Relaxed structures from a DFT study of the reaction Co(iPr-amd)2* → Co(iPr-amd)* + iPr-amd* on Si-terminated CoSi2(111) precovered with 4.0 CH3 per nm²

They can include metastable forms and reference structures, such as a clean host or a free molecule. Learned potentials proposed many of the starting structures, and made any amorphous part.

A slab (C6Co48H18Si96), relaxed in rev-vdW-DF2 with the first 72 atoms held:
168
Lattice="13.1029 0 0 -6.5515 11.3475 0 0 0 30" pbc="T T F"
Si 4.368 0 6
Si 10.919 0 6
Si 1.092 1.891 6
Si 7.643 1.891 6
Si -2.184 3.783 6
Si 4.368 3.783 6
Si 1.092 5.674 6
Si 7.643 5.674 6
Si -2.184 7.565 6
Si 4.368 7.565 6
Si -5.46 9.456 6
Si 1.092 9.456 6
Co 2.184 0 6.772
Co 8.735 0 6.772
Co -1.092 1.891 6.772
Co 5.46 1.891 6.772
Co 2.184 3.783 6.772
Co 8.735 3.783 6.772
Co -1.092 5.674 6.772
Co 5.459 5.674 6.772
Co -4.368 7.565 6.772
Co 2.184 7.565 6.772
Co -1.092 9.456 6.772
Co 5.459 9.456 6.772
Si 0 0 7.544
Si 6.551 0 7.544
Si 3.276 1.891 7.544
Si 9.827 1.891 7.544
Si 0 3.783 7.544
Si 6.551 3.783 7.544
Si -3.276 5.674 7.544
Si 3.276 5.674 7.544
Si 0 7.565 7.544
Si 6.551 7.565 7.544
Si -3.276 9.456 7.544
Si 3.276 9.456 7.544
Si 2.184 0 9.088
Si 8.735 0 9.088
Si -1.092 1.891 9.088
Si 5.46 1.891 9.088
Si 2.184 3.783 9.088
Si 8.735 3.783 9.088
Si -1.092 5.674 9.088
Si 5.459 5.674 9.088
Si -4.368 7.565 9.088
Si 2.184 7.565 9.088
Si -1.092 9.456 9.088
Si 5.459 9.456 9.088
Co 0 0 9.861
Co 6.551 0 9.861
Co 3.276 1.891 9.861
Co 9.827 1.891 9.861
Co 0 3.783 9.861
Co 6.551 3.783 9.861
Co -3.276 5.674 9.861
Co 3.276 5.674 9.861
Co 0 7.565 9.861
Co 6.551 7.565 9.861
Co -3.276 9.456 9.861
Co 3.276 9.456 9.861
Si 4.368 0 10.633
Si 10.919 0 10.633
Si 1.092 1.891 10.633
Si 7.643 1.891 10.633
Si -2.184 3.783 10.633
Si 4.368 3.783 10.633
Si 1.092 5.674 10.633
Si 7.643 5.674 10.633
Si -2.184 7.565 10.633
Si 4.368 7.565 10.633
Si -5.46 9.456 10.633
Si 1.092 9.456 10.633
Si 0.048 0.062 12.177
Si 3.255 1.858 12.169
Si 9.863 1.942 12.169
Si -0.013 3.751 12.171
Si 6.582 3.833 12.169
Si 9.823 5.64 12.175
Si 3.302 5.739 12.166
Si 6.53 7.53 12.17
Si 0.033 7.634 12.179
Si 3.25 9.418 12.168
Si -3.237 9.521 12.178
Si -0.028 11.321 12.165
Co 10.942 0.019 12.863
Co 7.661 1.921 12.871
Co 4.386 3.818 12.879
Co 1.1 5.72 12.895
Co -2.162 7.602 12.871
Co -5.435 9.48 12.879
Co 4.372 0.019 13.142
Co 1.108 1.909 13.149
Co -2.169 3.779 13.1
Co 7.664 5.678 13.07
Co 1.087 9.491 13.124
Co 4.37 7.585 13.153
Si 8.772 0.056 13.487
Si 5.489 1.949 13.498
Si 2.215 3.847 13.486
Si -1.069 5.722 13.524
Si -4.337 7.607 13.516
Si 5.495 9.507 13.492
Si 5.44 5.635 13.717
Si 2.152 7.536 13.745
Si 11.983 1.822 13.759
Si 8.713 3.726 13.754
Si -1.131 9.407 13.779
Si -4.4 11.289 13.776
Si 7.476 1.622 15.178
Si 4.164 3.483 15.216
Si 0.922 5.362 15.233
Si -2.332 7.295 15.157
Si 7.477 9.147 15.184
Si 4.193 11.039 15.166
Si 10.733 3.382 15.396
Si 7.423 5.307 15.367
Si 0.865 9.105 15.441
Si 0.864 1.497 15.463
Si 4.131 7.162 15.495
Si -2.406 10.986 15.462
Co 1.955 3.407 15.635
Co 5.255 1.549 15.668
Co -1.307 5.326 15.721
Co 8.56 7.209 15.721
Co 5.253 9.082 15.659
Co 1.975 11.018 15.66
Co 5.267 5.286 15.976
Co 1.943 7.211 16.009
Co 11.784 1.488 16.07
Co 8.542 3.432 16.088
Co -1.312 9.096 16.097
Co -4.598 10.956 16.082
Si 9.669 5.391 16.546
Si 9.577 1.462 16.611
Si 6.313 3.361 16.597
Si -0.256 7.152 16.623
Si -3.519 9.027 16.637
Si 3.109 9.186 16.647
Si 6.283 10.887 16.613
Si 3.102 1.613 16.685
Si -0.175 3.49 16.687
Si 3.013 5.212 16.719
Si 6.399 7.266 16.652
Si -0.158 11.087 16.683
C 6.541 7.296 18.546
C 3.197 9.323 18.539
C 3.175 1.657 18.583
C -0.324 3.626 18.577
C 3.079 5.246 18.622
C -0.053 11.261 18.57
H 7.054 0.83 18.829
H -1.392 3.557 18.837
H 3.552 10.326 18.825
H 3.938 2.368 18.934
H 0.053 4.596 18.934
H 7.187 6.465 18.869
H 6.993 8.245 18.874
H 3.895 8.578 18.945
H 3.424 0.655 18.962
H 2.198 1.945 18.994
H 3.955 4.685 18.979
H 3.166 6.287 18.966
H 5.557 7.183 19.022
H 2.206 9.155 18.986
H 0.464 10.396 19.007
H -1.06 11.32 19.005
H 0.213 2.81 19.084
H 2.172 4.807 19.058
